At the HSE06 on r2SCAN geometries level, an O atom (bonded to 1 In and 3 Zn; 3.04 Å from the defect) at an O vacancy holding one H (charge -1; as H on metal; the missing O was bonded to 4 Zn; nearest metals Zn at 1.8 Å, Zn at 1.9 Å, Zn at 2.4 Å, Zn at 2.6 Å and Zn at 3.2 Å) in indium zinc oxide (amorphous, 1 In per 5 Zn) (remark: such values missed their lab check; a learned potential made the glass; it may ionize in a larger cell; metals trap two of the electrons, and in HSE06 such forms are almost never as stable as charge +1) shows a nuclear quadrupole coupling constant C_Q of ¹⁷O of 1.43 MHz. According to HSE06-D3(BJ)//r2SCAN+rVV10, the etch step *HfF4 + *O + HF(g) + H2O(g) → *HfF4-F + *O-H + H2O(g) (HF splitting its H-F bond over HfF4 and O, with H2O as the proton's relay) on a-HfO2 with 6.7 F/nm² (initial bond lengths at one Hf site: Hf–O 1.96, 2.03, 2.03 Å, Hf–F 2.16, 2.18, 2.25, 2.43 Å, cell area 1.19 nm²) (remark: not checked against measurements; one patch of a glass that a learned potential made; one site of one small amorphous model; other bonds change too; the product isn't quite the equation's; the surface is metastable, as it has a lower form) has a reaction energy ΔE = E(separated products) − E(separated reactants) of -1.37 eV, a ΔE_rxn (separated reactants → adsorbed products, before desorption) of -1.97 eV and an energy change on desorption of the gaseous product of 0.60 eV. At the r2SCAN with semicore states level, an O atom (bonded to 1 In and 2 Ga at 1.86 to 2.24 Å) in amorphous oxide with a metal composition of In:Ga:Zn = 1:3:2 (melt-quench model no. 7, without defects) (remark: such values missed their lab check; a learned potential made the glass) shows a nuclear quadrupole coupling constant C_Q of ¹⁷O of 6.21 MHz. According to PBE0-D3(BJ)//ωB97X-D3(BJ), gaseous V(SH)4⁻ (triplet, anion of: tetrakis(sulfanyl)vanadium) (remark: the singlet is spin-contaminated, so the true gap is probably about twice this) has an electronic energy of the singlet state with respect to the triplet state of 0.54 eV. At the RPBE//rev-vdW-DF2 level, cyclo[C(CCH)CCHCHCHCH]* → cyclo[CCCHCHCHCH]* + CHC* on the Ru(10-15) surface (remark: not checked against measurements) shows a ΔEr (each adsorbed species calculated separately) of -0.23 eV. According to r2SCAN+rVV10, atomic S adsorbed on bare TiN(100) (coverage 0.86 per nm²) (remark: a bond of the surface opens) has a surface preparation energy (distortion to the adsorption geometry) of 1.52 eV, an interaction energy between the distorted adsorbate and distorted surface of -5.80 eV, a nonlocal correlation contribution to the adsorption energy (dispersion) of -0.10 eV, a change in zero-point vibrational energy on adsorption of 0.04 eV and a highest harmonic vibrational frequency of the adsorbate of 513 1/cm. At the r2SCAN+rVV10 level, the reaction Si-O + HF → Si-F + H-O of one molecule with one Si-O bond in regular-density glassy SiO2 (structure created by bond switching) (before the molecule approaches to attack Si with 4 O neighbours, at one 1.62 Å bond chosen for a low-lying transition state, the departing O joined to 2 Si at 122° to the bond) (remark: the glass is a bond-switching model) shows an atoms-in-molecules (AIM) charge on the Si undergoing attack of 3.26 e and a Bader charge on the leaving O atom of -1.61 e. According to transition-state theory on RPBE//r2SCAN+rVV10, the reaction Si2H5* + H* → SiH2* + SiH4(g) (elimination from an adsorbed fragment; the group's SiH3 leaves with the other site's H) at neighbouring atoms of two dimers in one row (Si-Si2H5 and Si-H) on H/Si(001)-(2×1), H-covered everywhere but the reaction site (cell cross-section 2.36 nm² parallel to the surface) (remark: not checked against measurements) has a log₁₀ of the first-order rate constant for barrier crossing at 400 °C, in s⁻¹ of -5.8, a log₁₀ of the first-order rate constant for barrier crossing at 600 °C, in s⁻¹ of -1.3, a log₁₀ of the first-order rate constant for barrier crossing at 800 °C, in s⁻¹ of 1.6 and a log₁₀ of the first-order rate constant for barrier crossing at 1000 °C, in s⁻¹ of 3.6. At the r2SCAN level, a Ga atom (neighbours O at 1.82, 1.85 and 1.93 Å; H at 1.55 Å; nearest metal In at 3.00 Å; 1.55 Å from the defect) at an O vacancy holding two H (charge 0; as two H on metals; the missing O was bonded to 2 Ga and 1 Zn; nearest metals Ga at 1.9 Å, Zn at 2.1 Å, Ga at 2.2 Å, In at 3.4 Å and Ga at 3.7 Å) in low-density a-InGaZnO4 (ρ = 5.24 g/cm³) (remark: not checked against measurements; a learned potential made the glass; with the core hole its sign may differ) shows a Ga 1s BE shift (initial state only) vs. mean Ga BE of the defect-free film of 0.42 eV and an initial-state gallium 1s core-electron binding energy minus that of the same atom without the defect of 0.12 eV. At the optB88-vdW//rev-vdW-DF2 level, the reaction Hf(N(CH3)2)(NH)* → Hf(HN(CH3)2)N* on Hf/N-terminated HfN(100) (remark: the same calculation in rev-vdW-DF2 missed its lab check; the program warned about an electronic state) shows an activation energy from the adsorbed reactant of 2.22 eV. At the r2SCAN+rVV10 level, the ligand transfer F* + BCl3 → Cl* + BFCl2, which hands Cl to a top Ca atom (originally bonded to 7 F) on CaF2(111) surface (simulation cell with a 1.52 nm² cross-section parallel to the surface) shows a new Cl–Ca bond length in the product of 2.81 angstrom. According to r2SCAN+rVV10//rev-vdW-DF2, the reaction RhCl(PF3)2* + AlI3* → Rh(PF3)2* + AlClI3* on Al/Rh-terminated RhAl(110) (remark: this method puts whole depositions too far uphill) has a ΔEr (each adsorbed species calculated separately) of -0.51 eV. At the r2SCAN-D4//ωB97X-D3(BJ) level, gaseous Ru(dmbd)(CO)3 (name: tricarbonyl(2,3-dimethylbutadiene)ruthenium) (remark: not checked against measurements) shows an IE_v of 8.09 eV, an IP_ad of 7.47 eV, an adiabatic electron affinity (AEA) for forming the rearranged anion of 0.54 eV and a VDE of the rearranged anion of 2.14 eV. According to PBEsol on HSE06 geometries, the V_Si–V_Ge pair in zincblende SiGe (an ordered alloy, charge -2, spin 1, about Cs symmetry, nucleus: Ge with 4 Si at 2.40 to 2.43 Å, 4.06 Å from the atom with the most spin, mean of 2 alike) (remark: not a gapped ground state in this method) has a ∫(ρ↑ − ρ↓) dV over the atom's Voronoi cell of 0.029 electrons. According to r2SCAN, tetragonal (P42/nmc) Hf0.5Zr0.5O2 with Gd on 3.12% of the cation sites and Ta on 3.12% of the cation sites (stress-free, one quasi-random Hf15Zr15GdTaO64 cell) (remark: not checked against measurements; the cell is held, and may deform if free) has a mean high-frequency relative permittivity of 4.90. At the DD-RSH-CAM level, Ge_Si in β-silicon nitride shows a nearest-neighbour Ge–N distance, charge state 0 of 1.81 angstrom, a Ge off-site displacement, q = 0 of 0.02 angstrom, a nearest-neighbour Ge–N distance, charge state -2 of 1.92 angstrom and a Ge off-site displacement, q = -2 of 1.60 angstrom. According to transition-state theory on r2SCAN+rVV10, MoCl5 adsorbed on a full inhibitor layer of aniline (bound by aniline + OH* → C6H6N* + H2O; 4.5 per nm²), less one molecule per cell, on amorphous Al2O3 film surface with an areal OH density of 7.2/nm² (cell footprint 1.11 nm²) (remark: not checked against measurements; one patch of a glass that a learned potential made; the adsorbed precursor has a lower state, perhaps behind a barrier; the slab has a lower form; with estimated vibrations) has an Arrhenius activation energy of molecular desorption at 400 °C of 0.60 eV, a log10 of the pre-exponential for desorption of the adsorbed molecule without reaction, in s⁻¹, at 400 °C of 16.5, a log10(k_des/s⁻¹) for molecular desorption at 250 °C of 10.7, a log10(k_des/s⁻¹) for molecular desorption at 400 °C of 12.0 and a log10(k_des/s⁻¹) for molecular desorption at 550 °C of 12.8. According to optB88-vdW//rev-vdW-DF2, CHCHCHCHC/Ir(111) (remark: the same calculation in rev-vdW-DF2 missed its lab check) has a ΔE_form (ref. CH4(g) and H2(g)) of 4.21 eV. According to a collision-limit estimate on r2SCAN-D4//PBE0-D3(BJ), the gas-phase reaction Ge(EtCp)2 → Ge(EtCp) + EtCp (remark: not checked against measurements) has a maximum possible log10 k∞ at 200 °C, k∞ in s⁻¹ of -6.5, a maximum possible log10 k∞ at 300 °C, k∞ in s⁻¹ of -1.7 and a maximum possible log10 k∞ at 400 °C, k∞ in s⁻¹ of 1.7. At the PBE0-D3(BJ) on r2SCAN+rVV10 geometries level, the reaction Si-O + H2 → Si-H + H-O of one molecule with one Si-O bond in organosilicate glass (SiCOH) with one methyl group to each Si (modelled as Si22C22O33H66) (at one 1.63 Å bond picked for a low transition state, with the attacked Si bonded to 3 O and 1 C, and the leaving O to 2 Si at an angle of 132° to the bond) (remark: the same calculation in r2SCAN+rVV10 missed its lab check on reaction energies; the glass is a bond-switching model) shows a ΔrE relative to the infinitely separated molecule and glass, negative if exoergic of 1.16 eV. According to r2SCAN+rVV10, a single Cu adatom on Cu(111) with Pd in a quarter of its top layer (remark: the added element's arrangement is assumed) has a nearest-neighbor Cu distance at the lowest-energy site of 2.35 angstrom, a vertical adatom height in the most favourable adsorption site, referenced to the clean surface's outermost atom of 1.71 angstrom, a Bader charge q in the most favorable site of 0.09 e and an adatom spin moment magnitude (Hirshfeld) at the preferred adsorption site of 0.00 Bohr magnetons. According to r2SCAN+rVV10, a C atom (in C4H9S; bonded to 2 H, C and S) of reacted BuSH (split into C4H9S (on Mo) and H (on Mo)) on bare Mo(110) (coverage 0.89 per nm²) (remark: other products may be lower) has a C–H bond length of 1.09 angstrom, a bonded C–C distance of 1.52 angstrom, a C–S bond length of 1.86 angstrom and a height relative to the topmost heavy atom of the surface before adsorption of 3.6 angstrom. At the CCSD(T)//ωB97X-D3(BJ) level, gas-phase negative ion formation via e⁻ + CuFCl → CuF⁻ + Cl (remark: not checked against measurements) shows a thermodynamic threshold (T = 0 K) of 1.61 eV. According to r2SCAN+rVV10//rev-vdW-DF2, the reaction MoH2(Cp)* → MoH2* + (Cp)* on Si-terminated tetragonal MoSi2(112) (remark: the same calculation in rev-vdW-DF2 missed its lab check; a much lower path may exist; the saddle is mainly another motion than the bond's breaking) has an activation energy from the adsorbed reactant of 1.76 eV.